TiPd2 (space group I4/mmm), +3% uniaxial strain along [100], other dimensions held
functional: PBEsol
remark: without LO-TO splitting
highest optical phonon frequency at Γ: 204 cm^-1

BiS2 (space group P-1)
functional: SCAN+rVV10
ΔE_f: -0.3 eV/atom

NaZrS2 (space group R-3m)
functional: HSE06
theoretical energy band gap: 0.0 eV

LiRuF6 (space group P312), -1.2% biaxial strain in the (0001) plane
functional: PBEsol
lowest optical phonon frequency at Γ (imaginary shown as negative): 116.0 cm^-1

Sn2GeSe6 (space group R-3)
functional: r2SCAN+D3(BJ)
average volume per atom: 25 Å^3/atom

Ti3Pt2PdGa2Al (space group Amm2)
functional: PBEsol
remark: doubtful: the average over energy may be far from the value at the Fermi level itself, and can even change the other way
near-Fermi-level density of states (DOS, window half-width ≈ 0.2 eV): 0.642 states/eV per atom

PdAu2Zn2 (space group R-3m), at 1.5 GPa
functional: r²SCAN
volume change: -1.059 %

RbNa2LaI6 (space group R3)
functional: SevenNet-l3i5+D3(BJ) (machine-learned potential)
lowest optical phonon frequency at Γ (imaginary shown as negative): 26.80 cm^-1

BePbS2 (space group Pmc21)
functional: r²SCAN
ΔE_f: -0.8 eV/atom

CsCaSbCl6 (space group P312)
functional: r2SCAN+D3(BJ)-ATM
lowest optical phonon frequency at Γ (imaginary shown as negative): 24.45 cm^-1
mean electronic dielectric constant ε_∞: 2.758
isotropically averaged refractive index n(λ → ∞): 1.661
optical anisotropy Δn (n_e − n_o): -0.101

SrCaSc4O8 (space group F-43m), +1.5% biaxial strain in the (110) plane
functional: r²SCAN
lowest optical phonon frequency at Γ (imaginary shown as negative): 150.1 cm^-1

La2IrAg (space group R3m)
functional: r²SCAN
average volume per atom: 29 Å^3/atom

Sc2Mn2Al (space group Immm)
functional: PBEsol
ΔE_f: -0.1 eV/atom

HgZn3S2Te2 (space group R3m)
functional: r²SCAN
lattice parameter along the a axis: 4.133 Å
c: 41.19 Å
calculated density: 5.854 g/cm^3
average nearest-neighbor distance ⟨d_NN⟩: 2.466 Å

BiMoN3 (space group Pmc21)
functional: HSE06
remark: doubtful: two programs disagree under PBEsol
ΔE_f: 0.3 eV/atom

rock-salt InN (space group Fm-3m), +4.5% shear strain between [110] and [001]
functional: PBEsol
near-Fermi-level density of states (DOS, window half-width ≈ 0.2 eV): 0.018 states/eV per atom
strain energy: 9.860 meV/atom
τ_shear: 5.620 GPa

LaPb2 (space group I41/amd)
functional: r²SCAN
theoretical energy band gap: 0.0 eV

Ag2CaO4 (space group I41/a)
functional: HISS
theoretical minimum direct band gap: 3.083 eV

BeCdGeS3O (space group P1), +2% biaxial strain in the (010) plane
functional: PBEsol
lowest optical phonon frequency at Γ (imaginary shown as negative): 83.63 cm^-1
mean electronic dielectric constant ε_∞: 5.875
isotropically averaged refractive index n(λ → ∞): 2.424

Ag2Sn (space group C2/c)
functional: r²SCAN
near-Fermi-level density of states (DOS, window half-width ≈ 0.2 eV): 0.257 states/eV per atom

InGaBAlP4 (space group Pm), -1.2% uniaxial strain along [001]
functional: RS-DDH
theoretical minimum direct band gap: 1.156 eV

WMoCuPt (space group Pmmm)
functional: r²SCAN
average volume per atom: 15 Å^3/atom

baddeleyite (ZrO2), -3.6% uniaxial strain along [010]
functional: r²SCAN
strain energy: 10.42 meV/atom
applied uniaxial stress (σ > 0 for tension): -7.938 GPa

Mg2GeO4 (space group Fd-3m), -1.5% uniaxial strain along [001]
functional: BLYP
theoretical minimum direct band gap: 3.039 eV
lab value: Mg2GeO4 (spinel, Fd-3m): optical gap = 5.1 eV (film, spectroscopic ellipsometry)

YNbO4 (space group P2/c)
functional: SOGGA
lowest optical phonon frequency at Γ (imaginary shown as negative): 145.2 cm^-1

TiAgCu (space group I4mm), on the lattice of ZrAgCu
functional: r²SCAN
magnetization M: 0.2 μ_B/atom

Ti2Cu2InGa (space group P-6m2), on the lattice of Ti2Pd2InGa
functional: PBEsol
c-axis resistivity scaling figure of merit (ρ_0λ): 5.257 10⁻¹⁶ Ω m²

Nb3Cu2AuZn6 (space group Cmmm)
functional: MACE-MPA-0 (machine-learned potential)
ΔE_f: -0.1 eV/atom

MoN2 (space group Fd-3m)
functional: rev-vdW-DF2
remark: without LO-TO splitting
highest optical phonon frequency at Γ: 1160 cm^-1

Cd8SSe7 (space group P3m1)
functional: r²SCAN
theoretical energy band gap: 1.1 eV

Sn2ZrS3Te3 (space group P3m1)
functional: optB86b-vdW
average volume per atom: 27 Å^3/atom

Cd4HgSeTe4 (space group R3m)
functional: PBEsol
elastic stiffness constant C44: 12.34 GPa
ν_VRH: 0.352
longitudinal wave speed c_L in a polycrystal: 3.146 km/s
S-wave velocity of the polycrystalline material: 1.504 km/s
elastic Debye temperature θ_D: 157.0 K